{"formula": "Mn₂Pd₉Al", "sg": "P4/mmm", "case": "neutral Pd vacancy (site 2 of 4), 48-atom cell", "xc": "r²SCAN", "electronic DOS in a window of about ±0.4 eV centered on the Fermi energy [states/eV per atom]": 0.719, "electron spin polarization in an energy window around EF [%]": -10.79, "total spin moment ms of the cell [μ_B]": 38.26, "largest atomic spin magnetic moment [μ_B]": 4.268}
{"formula": "La₃RhSe₂", "case": "slab cut parallel to the (001) plane, about 9 Å thick (on the ordered crystal's own axes)", "xc": "BEEF-vdW", "electronic DOS in a window of about ±0.2 eV centered on the Fermi energy [states/eV per atom]": 1.068}
{"formula": "ordered LaP₀.₅As₀.₅", "sg": "P4/mmm", "case": "(110) facet, 12.1 Å film", "xc": "PET-OMat-S (machine-learned potential)", "specific surface energy [J/m^2]": 0.57}
{"formula": "NbW₂Mo₈", "sg": "C2/m", "case": "(100) facet, 16.8 Å film", "xc": "r²SCAN", "electronic DOS in a window of about ±0.2 eV centered on the Fermi energy [states/eV per atom]": 0.679}
{"formula": "antiferroelectric NaCN", "sg": "Pmmn", "case": "O substituting for N, 1 in 16", "xc": "AM05", "calculated largest Eg near the Fermi energy [eV]": 4.100, "calculated HOMO-LUMO gap [eV]": 0.113}
{"formula": "HfCuSiAs", "sg": "P4/nmm", "case": "(100) facet, 5.4 Å film", "xc": "HSE06", "workfunction [eV]": 4.71}
{"formula": "SrAuBi", "sg": "F4̄3m", "case": "(110) facet, 7.5 Å film", "xc": "r²SCAN", "conduction band minimum below the vacuum level [eV]": 3.42}
{"formula": "TiPt₄Se₈Te₂", "sg": "P3m1", "case": "neutral Te-on-Pt antisite (site 3 of 4), 45-atom cell", "xc": "rVV10", "electron spin polarization in an energy window around EF [%]": 7.26, "total spin moment ms of the cell [μ_B]": 0.486, "largest atomic spin magnetic moment [μ_B]": 0.163}